crystal  symmetry  system  theory  calculated band gap [eV]  observed
silicon carbide  P-6m2  -1% axial strain in the [0001] direction  GFN1-xTB (tight binding)  2.21  unstrained SiC (phase not stated): band gap 2.3 eV (298 K, one of two polymorphs)
Ba3 Ga4 Si4 Sr1  P-6m2  -2.25% axial strain in the [0001] direction  HISS  0.00  -
LaPd4Au  Cmmm  -  r2SCAN  0.00  -
Ba2Tl2O5  Ima2  -2.4% biaxial strain in the (001) plane  B1WC  0.00  -